Compound	Symmetry	Functional	Result
Hf₄SnC₃	P6₃/mmc	r²SCAN	γ (most stable face and termination, C-rich limit) 0.99 J/m²; Φ (lowest-energy face, lowest-energy termination, C-rich limit) 5.16 eV
TaV₃C	Pnma	r²SCAN	γ (most stable face and termination, C-rich limit) 3.00 J/m²